Computed values

When the reaction Al(C2H5)* + 2 F* → Al vacancy + AlF2(C2H5)(g) at a top Al atom (originally bonded to 3 F and 3 O) on fluorinated α-Al2O3(0001), with 10.2 F per nm² (in a rebuilt form of the surface, 1.37 nm² cell) is calculated with HSE06-D3(BJ)//r²SCAN+rVV10 (remark: not checked against measurements; a state may be metastable; the starting site has a lower form; the surface has many rebuilt forms, and lower ones may exist), the ΔE_des of the etch product is 4.57 eV. When the reaction AlCl* + 2 F* → Al vacancy + AlF2Cl(g) at a top Al atom (originally bonded to 5 F) on five-coordinate site of α-AlF3(01-12) (surface unit cell of 1.92 nm²) is calculated with ωB97M-V//r²SCAN+rVV10 (remark: not checked against measurements; a state may be metastable), the ΔE_des of the etch product is 4.71 eV. We ran RPBE//r²SCAN+rVV10 on the reaction Hf(HCOO)* + 3 F* → Hf vacancy + HfF3(HCOO)(g) at a top Hf atom (originally bonded to 6 F) on HfF4(100) (1.52 nm² cell) (remark: not checked against measurements) and found that its ΔE_des of the etch product is 0.86 eV. We ran ωB97M-V//r²SCAN+rVV10 on the reaction Hf(OCH3)4* → Hf vacancy + Hf(OCH3)4(g) at a top Hf atom (originally bonded to 5 F and 1 O) on amorphous HfO2 film surface carrying 6.7 fluorine atoms per nm² (surface unit cell of 1.19 nm²) (remark: not checked against measurements; one patch of a glass that a learned potential made; the surface is metastable, as it has a lower form) and found that its ΔE_des of the etch product is 5.67 eV. When the reaction Hf(NH3)2* + 4 F* → HfF4(NH3)2(g) at the added Hf atom (originally bonded to 6 F) on HfF4(100) plus one HfF4 unit (surface unit cell of 1.52 nm²) is calculated with RPBE//r²SCAN+rVV10 (remark: not checked against measurements), the ΔE_des of the etch product is 0.26 eV.